Computed values

compound & symmetry & system & method & remark & result \\
\hline
La3NS3 & No. 62 & - & DFT (r2SCAN) & - & centre wavenumber of the strongest Raman band 179 cm^-1; percentage contribution of the strongest mode to the total integrated Raman intensity 16; Raman efficiency of the strongest peak 390 ×10⁻⁹ per cm per sr; total Raman scattering efficiency S 2500 ×10⁻⁹ per cm per sr; isotropic average of the electronic dielectric tensor 6.38 \\
ZnCaGe2O6 & No. 15 & 600 K & DFT (r2SCAN) & - & third-order force as a percentage of the second-order force for classical thermal displacements 22; percent of heat-carrying phonon scattering due to four-phonon processes 14; percentage contribution of tunneling to thermal conductivity 21 \\
Cd3ZnO4 & Pmn21 & at 300 K & DFT (r2SCAN) & - & lattice thermal conductivity along the a axis within a single 100 nm grain 4.4 W m-1 K-1; intragranular κ_lat along the b axis (grain size 100 nm) 3.9 W m-1 K-1; c-axis lattice thermal conductivity of a single 100 nm grain 5.8 W m-1 K-1 \\
ZrPdF6 & No. 148 & - & r²SCAN and HSE06 & - & high-frequency relative permittivity 2.39; ε_ion 3.82; refractive index 1.55; birefringence Δn 0.030; normal-incidence reflectivity from ε∞ 0.046; electronic contribution to the polarizability 9.31 Å³ per formula unit \\
Bi2SeO10Te2 & No. 15 & - & DFT (r2SCAN) & - & rms atomic displacement of bismuth per Cartesian direction at 0 K 0.035 Å; rms atomic displacement of tellurium per Cartesian direction at 0 K 0.036 Å; rms atomic displacement of selenium per Cartesian direction at 0 K 0.041 Å; rms atomic displacement of oxygen per Cartesian direction at 0 K 0.068 Å \\
Pr3Si6N11 & No. 100 & - & DFT (r2SCAN) & - & largest thickness-shear coupling k² 2.4 %; highest transverse thin-film piezoelectric coefficient e31,f 0.02 C m⁻²; maximum energy harvesting figure of merit 0.01 GPa \\
beta-NaFeO2-type LGSe & - & - & DFT (r2SCAN) & - & ωLO,max 368 cm^-1 \\
BaZnBO3F & No. 174 & - & DFT (r2SCAN) & signs depend on the cell's orientation & r11 (electronic contribution) -0.84 pm/V; r22 (electronic contribution) -0.38 pm/V \\
Rb2TeSe2 & No. 36 & - & r²SCAN+rVV10 & - & Rb rms displacement from equilibrium along a, ⟨u_a²⟩^(1/2), at 298 K 0.176 Å; square root of the b-axis mean-square displacement of Rb at 298 K 0.146 Å; √⟨u_c²⟩ of Rb at 298 K 0.151 Å; Te rms displacement from equilibrium along a, ⟨u_a²⟩^(1/2), at 298 K 0.144 Å; square root of the b-axis mean-square displacement of Te at 298 K 0.127 Å; √⟨u_c²⟩ of Te at 298 K 0.134 Å \\
CaSeO4 & I41/a & - & DFT (r2SCAN) & - & Frohlich constant for electrons 2.65; stabilisation energy of the electron polaron 151 meV; electron polaron effective mass 0.95 m_0; Frohlich coupling strength for holes 10.9; mean LO phonon frequency ωLO 55 meV \\
Nb3B3C & Cmcm & - & DFT (r2SCAN) & - & plasma frequency along the a axis 4.7 eV; ωp (E ∥ b) 2.5 eV; ħω_p,c 4.7 eV \\
Ti3La4O12 & No. 2 & - & hybrid DFT (HSE06) & - & high-frequency relative permittivity 4.84; refractive index 2.20; birefringence Δn 0.094; normal-incidence reflectivity from ε∞ 0.141; electronic contribution to the polarizability 33.1 Å³ per formula unit \\